DFT results

When NbMoN (P4/nmm) is calculated with r2SCAN, the mass per unit volume is 9.05 g cm⁻³, the formation energy with respect to competing phases is -9 meV per atom, the energy of cohesion is 6.51 eV atom⁻¹ and the electronic DOS g(EF) is 0.27 per eV per atom.

When CsK2CoF6 (P-1) is calculated with r2SCAN+U (remark: the magnetic order is undecided), the magnetic moment per atom is 0.00 Bohr magnetons per atom.